Computed values

formula  case  method  remark  log10(R_Cu(111)/R_SiOCH) for uptake at 250 °C  log10(R_Cu(111)/R_SiOCH) for uptake at 350 °C
bare Cu(111) vs. methylated a-SiO₂ as a SiOCH model (2.8 nm⁻² Si-CH₃, 1.4 nm⁻² OH)  initial uptake of bis(ethylcyclopentadienyl)ruthenium after the inhibitor bis(dimethylamino)dimethylsilane (100 Pa; a layer with a one-molecule gap in each cell wherever it stays, which leaves SiOCH with none), precursor partial pressure 10 Pa  transition-state theory on r²SCAN+rVV10 (no better than guessing on published processes)  this method missed its lab check on sticking probabilities; first steps on ideal surfaces, not a film's selectivity; one patch of a glass that a learned potential made; the slab may have a lower form; this approach missed its lab check on selectivity; uptake on Cu(111) may be too high; uptake on SiOCH may be too high  15.8  12.6